Simulation summary

formula & symmetry & system & functional & remark & result \\
\hline
C diffusion along the (21-31) twin boundary in hcp Ru & - & - & RPBE & the same calculation in r2SCAN missed its lab check & segregation energy from its most stable site in bulk Ru (negative if bound) -1.26 eV \\
Cu substituting for Ru at the coincidence interface of RuAl(110) with Ta-terminated WC-type TaN(0001) & - & one solute atom per 1.51 nm², matched at 6:10 surface cells, rotated by 24.7°, TaN strained by 1.6% and -0.5% & DFT (r2SCAN) & this method missed its lab check; an idealized interface, with no sites tried inside the TaN; its electronic state is unsure; the host has moments that may be an artifact; the conductor would break within itself first & Rice-Wang change in the work of separation per solute atom (negative if embrittling) (solute on the RuAl fracture surface) -0.61 eV; change in the work of separation per area (solute on the RuAl fracture surface) -0.06 J/m² \\
bare (001)-oriented monoclinic HfO$_{2}$ surface & - & ordered monolayer of the thiol C11H22S (R-SH → RS* + H*, R = undec-10-enyl, H* on a surface anion), 3.79 molecules per nm², 1 per cell & rev-vdW-DF2 & not checked against measurements; the surface may rebuild to a lower form & reaction energy per molecule (from the uncoated surface and the gas, negative if favourable) -2.29 eV; reaction energy per area (from the uncoated surface and the gas, negative if favourable) -8.7 eV/nm² \\
amorphous In-Ga-Zn oxide (In:Ga:Zn = 10:1:1) & - & In atom (bonded to 6 O; 2.81 Å from the defect) at interstitial H (charge +1; as a hydroxyl; nearest metals In at 2.8 Å, Zn at 2.8 Å, In at 2.9 Å, Ga at 3.4 Å and In at 3.7 Å) & HSE06 on r2SCAN geometries & such values missed their lab check, which had only other elements; a learned potential made the glass; includes a lasting rearrangement of the glass & quadrupole coupling C_Q of ¹¹⁵In -250 MHz \\
amorphous In-Ga mixed oxide with a molar In-to-Ga ratio of 1:2 & - & Ga atom (bonded to 4 O at 1.80 to 2.00 Å), defect-free, quenched sample 8 & DFT (r2SCAN) & such values missed their lab check; a learned potential made the glass & quadrupole coupling C_Q of ⁷¹Ga 22.1 MHz; field-gradient asymmetry η 0.58 \\
the gas-phase ligand exchange WH(O)2Cl + AlH3 → WH2(O)2 + AlH2Cl & - & - & r2SCAN-D4//ωB97X-D3(BJ) & not checked against measurements & transition-state enthalpy at 298 K (relative to the separated reactants, singlet path, step 1 of 2) -87.6 kJ/mol \\
adsorbate-free Ta(110) & - & C atom (in CO; bonded to O, and to 4 Ta of the surface) of the adsorbed product of the step W(CO)5* → W(CO)4* + CO* (earlier: W(CO)6 dissociates at its bond to CO), coverage 0.81 per nm² & r2SCAN+rVV10 & the product may have lower forms & bond length C-O 1.34 Å; shortest bond length C-Ta (to the surface) 2.01 Å; longest bond length C-Ta (to the surface) 2.48 Å; height above the adsorbate-free surface's top heavy atom 1.1 Å \\
formation of solid TiSi$_{2}$ from gaseous Ti(N(CH$_{3}$)$_{2}$)4 and 6 SiH$_{2}$Cl$_{2}$ with 4 SiHCl$_{3}$, 4 CH$_{3}$NCH$_{2}$ and 6 H$_{2}$ as gaseous by-products & - & - & ωB97M(2) with measured sublimation enthalpies and rev-vdW-DF2's formation energy of the solid & the same calculation in ωB97M-V missed its lab check & reaction enthalpy at 298 K 3.56 eV \\
Hf-O bond breaking in the cluster Hf(OH)$_{3}$-OTi(OH)$_{3}$, modelling doped or mixed HfO$_{2}$, by HF together with H$_{3}$O⁺ in aqueous solution & - & 3 further explicit waters, etchant at 1 mol/L, its parts already together, a path on which the metal first binds the new group & ωB97M-V/SMD//B3LYP-D4 & this method missed its lab check; the metal has fewer neighbors than in many solids, so may react far more easily than its film; the metal may hold too few waters; ωB97M-V's barriers on metals are below measured ones; forms with a further bridge, which can be much lower, were left out & gas-phase electronic part of the Gibbs energy barrier at 25 °C 80.1 kJ/mol; continuum solvation part of the Gibbs energy barrier at 25 °C -8.2 kJ/mol; zero-point part of the Gibbs energy barrier at 25 °C -3.7 kJ/mol; thermal enthalpy part of the Gibbs energy barrier at 25 °C -1.9 kJ/mol; entropic (-TΔS) part of the Gibbs energy barrier at 25 °C 4.1 kJ/mol \\
hydroxylated (010) surface of β-Ga$_{2}$O$_{3}$, with terminal and bridging OH at 5.8 and 5.8 nm⁻² respectively & - & etch step *Ga + *OH + HF(g) + HF(g) → *Ga-F + HF(g) + H2O(g) (HF turning OH into H2O, with a second HF as the proton's relay), 1.37 nm² cell & HSE06-D3(BJ)//r2SCAN+rVV10 & not checked against measurements; a higher saddle may lie on the way; the saddle covers only a later part of the step & activation barrier (from the adsorbed state) 0.08 eV; transition-state energy (relative to the separated reactants) -1.36 eV \\
hydroxylated α-Al$_{2}$O$_{3}$(0001), with 15.3 bridging OH per nm² & - & reaction O-H* + AlH3(NMe3) → O-AlH2(NMe3)* + H2 (first ligand exchange), 1.37 nm² cell & transition-state theory on rev-vdW-DF2//r2SCAN+rVV10 & r2SCAN+rVV10 missed its lab check on barriers; a higher saddle may lie on the way & log10 of the rate constant of crossing the barrier in s⁻¹ (from the adsorbed state, 100 °C) 5.0; log10 of the rate constant of crossing the barrier in s⁻¹ (from the adsorbed state, 200 °C) 6.6; log10 of the rate constant of crossing the barrier in s⁻¹ (from the adsorbed state, 300 °C) 7.7; log10 of the rate constant of crossing the barrier in s⁻¹ (from the adsorbed state, 400 °C) 8.4 \\
amorphous La2Si2O7 & - & one triplet O2 molecule, at one cell's bottleneck, in a ring of 4 La and 4 O atoms, centred 1.38 Å from the nearest atom of the undisturbed glass, closest contact O to O 2.40 Å & rev-vdW-DF2 on r2SCAN+rVV10 geometries & not checked against measurements; a learned potential made the glass; bonds of the glass change; the search can miss sites where the gas takes an electron or reacts & barrier to permeation (highest point of the easiest path through the glass, relative to the free gas) 1.76 eV; barrier to diffusion (highest point of the easiest path through the glass, relative to the lowest site) 1.19 eV \\
the reaction AlH3(N(CH3)3)* → AlH3* + N(CH3)3* on Al/Ru-terminated RuAl(110) & - & - & rev-vdW-DF2 & this method puts whole depositions too far uphill & reaction energy (each species adsorbed separately) 0.11 eV \\
NiCl$_{2}$* dissociation to NiCl* and Cl* on NiSi(010) with mixed Ni/Si termination (indexed with b < a < c) & - & - & r2SCAN+rVV10//rev-vdW-DF2 & this method puts whole depositions too far uphill & reaction energy (each species adsorbed separately) -0.62 eV \\
niobium phosphide & I4$_{1}$md, #109 & unsupported 0.66-nm-thick nanosheet with (112) faces, made, 6 atomic layers, unlike faces with the top one Nb-terminated, with 3.4 Cl atoms/nm² adsorbed in an ordered layer on the top face, 300 K, current along [1-10] & DFT (r2SCAN) & not checked against measurements; magnetic here, unlike the bulk, perhaps spuriously; functionals differ widely on its moments & ballistic conductance per width (Fermi level shifted by -0.2 eV) 1.87 G₀/nm; ballistic conductance per width (Fermi level shifted by -0.1 eV) 1.97 G₀/nm; ballistic conductance per width (Fermi level shifted by +0.1 eV) 2.33 G₀/nm; ballistic conductance per width (Fermi level shifted by +0.2 eV) 2.35 G₀/nm \\
gaseous Co(NH2)2Cl2 & - & - & r2SCAN-D4//ωB97X-D3(BJ) & a ground state's spin is unsure & energy of the quartet relative to the sextet -3.7 kJ/mol; energy of the doublet relative to the sextet -13.7 kJ/mol \\
single Hf adatom at a close-packed step of Mo(110) & - & - & transition-state theory on PBEsol with r2SCAN+rVV10's prefactor & the same calculation in r2SCAN+rVV10 missed its lab check on barriers; the prefactor is assumed, and may be tenfold off & rate per path of descending the step by exchange (25 °C) 0.00038 s⁻¹; rate per path of descending the step by exchange (100 °C) 0.49 s⁻¹; rate per path of descending the step by exchange (250 °C) 1800 s⁻¹; rate per path of descending the step by exchange (400 °C) 170000 s⁻¹ \\
amorphous In-Ga mixed oxide with a molar In-to-Ga ratio of 3:1 & - & In atom (bonded to 6 O at 2.11 to 2.27 Å), defect-free, quenched sample 5 & DFT (r2SCAN) & such values missed their lab check, which had only other elements; a learned potential made the glass & quadrupole coupling C_Q of ¹¹⁵In 153 MHz; field-gradient asymmetry η 0.51 \\
F⁻-assisted Si–Ge bond oxidation by H$_{2}$O$_{2}$ in water for the SiH$_{2}$(OH)-GeH$_{3}$ cluster model of SiGe & - & 3 further explicit waters, etchant at 1 mol/L, its parts already together, multistep oxidation & LC-ωPBE-D3(BJ)/SMD//B3LYP-D4 & this method missed its lab check & Gibbs energy of the product complex relative to the separated reactants (25 °C) -439.1 kJ/mol \\
GaAlSb$_{2}$ & P$\bar{4}$m2, #115 & O dopant on a Sb site, an ordered alloy, with the pure elements as reservoirs & r2SCAN+rVV10 with HSE06 band edges & not checked against measurements & formation energy with Fermi level in mid gap -1.77 eV; most stable charge with Fermi level in mid gap 1 e \\
2H-aluminum nitride & - & defect pair of a Hf dopant on an Al site and a Ga dopant on an Al site, charge +1, atom: N with 2 Al at 1.90 Å, 1 Ga at 1.97 Å and 1 Hf at 2.04 Å, 2.0 Å from the defect & PBEsol ΔSCF on r2SCAN geometries & such values missed their lab check & core-level N 1s binding-energy shift (relative to the perfect crystal) 0.76 eV \\
vanadium nitride & Fm$\bar{3}$m, #225 & in tension along [110], other stresses relaxed & DFT (r2SCAN) & in r2SCAN the structure is unstable, or nearly so, even before it's strained & true tensile stress (at 45% tensile strain) 56.7 GPa; true tensile stress (at 47.5% tensile strain) 55.9 GPa \\
a-InGaZnO$_{4}$ model prepared by cooling at 3 K/ps & - & O atom (bonded to 2 Ga and 1 Zn; 3.25 Å from the defect) at an O vacancy with one H 3.7 Å away (charge -1; as H on metal; the missing O was bonded to 1 In, 1 Ga and 2 Zn; the metals nearest to the vacant site are Ga at 1.2 Å, Ga at 1.7 Å, Ga at 2.8 Å, Zn at 3.0 Å and In at 3.3 Å) & DFT (r2SCAN) & such values missed their lab check; a learned potential made the glass; it may ionize in a larger cell; metals trap two of the electrons, and in HSE06 such forms are almost never as stable as charge +1 & quadrupole coupling C_Q of ¹⁷O 5.12 MHz; field-gradient asymmetry η 0.48 \\
aqueous oxidation of the Ge-Ge bond of GeH-Ge at a corner of a ten-atom cage cut from germanium and capped with H, as on a (111) face (a cluster model of germanium) by HO2⁻ & - & 3 further explicit waters, etchant at 1 mol/L, multistep oxidation & r2SCAN-D4/SMD//B3LYP-D4 & this method missed its lab check; ωB97M-V's barriers for Ge and SiGe are far above those from measured etch rates & Gibbs energy barrier at 25 °C (largest rise from the reactants or any minimum reached first) 86.5 kJ/mol; log10 of the Eyring rate per bond in s⁻¹ (25 °C, 1 mol/L of etchant) -2.4 \\
4H-SiC & P63mc & Cl on C's site next to P on Si's site, 4H polytype, charge -1, spin 1/2, on the hexagonal site of C and the quasi-cubic site of Si, about C1 symmetry, nucleus: P with 3 C at 1.80 to 1.81 Å and 3 Si at 2.47 to 2.48 Å, part of the defect, 4.19 Å from the atom with the most spin & r2SCAN on HSE06 geometries & - & net spin on the atom (in its Voronoi cell) 0.004 electrons \\
Al$_{8}$SbAs$_{7}$ & F$\bar{4}$3m, #216 & Pd dopant on an Al site, an ordered alloy, on the 16e site with 3 As + 1 Sb neighbours at a mean 2.49 Å, in the growth that favours it most, with chemical potentials relative to the elements of -1.31 eV for Pd and -0.54 eV for Al & r2SCAN with HSE06 band edges & not checked against measurements & formation energy with Fermi level at valence band top (charge +1) 2.53 eV; formation energy with Fermi level at valence band top (charge -2) 5.57 eV; formation energy with Fermi level at valence band top (charge -3) 7.66 eV \\
amorphous In-Zn mixed oxide with a molar In-to-Zn ratio of 1:2 & - & In atom (bonded to 5 O at 2.06 to 2.30 Å), defect-free, quenched sample 4 & DFT (r2SCAN) & such values missed their lab check, which had only other elements; a learned potential made the glass & quadrupole coupling C_Q of ¹¹⁵In 178 MHz; field-gradient asymmetry η 0.30 \\
hydroxyl-covered wurtzite-type ZnO(0001) bearing 5.6 bridge-bonded OH groups per square nanometer & - & surface O atom (bonded to H and 2 Zn; accepting an H bond from O; 0.3 Å above the adsorbate-free surface's top heavy atom) beside reacted HCl (split into Cl (on Zn) and H (on O)), coverage 0.92 per nm² & r2SCAN ΔSCF on r2SCAN+rVV10 geometries & its lab check passed, but had no case like this; the slab has an unscreened polarization field; the slab's own field lowers the top's lines by roughly 0.2 eV against the substrate's; other products may be lower & core-level O 1s binding energy (from the vacuum level of the adsorbate-free surface, calibrated to one measured line) 534.73 eV; core-level O 1s binding-energy shift (relative to the substrate's own line) 1.46 eV; initial-state part of the O 1s shift (relative to the substrate's own line) 0.32 eV \\
amorphous indium gallium zinc oxide with an atomic ratio of In:Ga:Zn = 4:1:1 & - & In atom (bonded to 5 O at 2.06 to 2.47 Å), defect-free, quenched sample 6 & DFT (r2SCAN) & such values missed their lab check, which had only other elements; a learned potential made the glass & quadrupole coupling C_Q of ¹¹⁵In -186 MHz; field-gradient asymmetry η 0.88 \\
Al(C2H5)2(hfac) adsorbed on Al/Cu-terminated θ-CuAl2(101) & - & hfac: hexafluoroacetylacetonate & detailed balance with unit sticking on rev-vdW-DF2 & this method missed its lab check on binding energies & log10 of the desorption rate constant in s⁻¹ (200 °C) 1.0; log10 of the desorption rate constant in s⁻¹ (300 °C) 4.4; log10 of the desorption rate constant in s⁻¹ (400 °C) 6.7 \\
HfZrO4 & Pc & Mg on Hf's site next to Ti on Hf's site, polar orthorhombic phase, Hf and Zr in alternate (001) planes, charge -1, spin 1/2, about C1 symmetry, nucleus: O with 2 Hf at 2.02 to 2.21 Å and 1 Zr at 2.16 Å, 2.64 Å from the atom with the most spin & PBEsol on HSE06 geometries & this charge is never the stable one & isotropic ¹⁷O hyperfine coupling a -8.01 MHz; axial ¹⁷O hyperfine coupling b (A∥ = a + 2b) -15.8 MHz; quadrupole coupling eQVzz/h of ¹⁷O 1.64 MHz; net spin on the atom (in its Voronoi cell) 0.100 electrons \\
periclase (magnesium oxide) & - & defect pair of a Na dopant on a Mg site and a N dopant on an O site, charge -1, spin 1/2, about C4v symmetry, nucleus: O with 5 Mg at 2.00 to 2.09 Å and 1 Na at 2.22 Å, 3.11 Å from the atom with the most spin, mean of 4 alike & hybrid DFT (HSE06) & - & isotropic ¹⁷O hyperfine coupling a -2.80 MHz; axial ¹⁷O hyperfine coupling b (A∥ = a + 2b) -2.06 MHz; quadrupole coupling eQVzz/h of ¹⁷O 1.26 MHz; field-gradient asymmetry η 0.00; net spin on the atom (in its Voronoi cell) 0.010 electrons; net p spin on the atom (in its PAW sphere) 0.009 electrons \\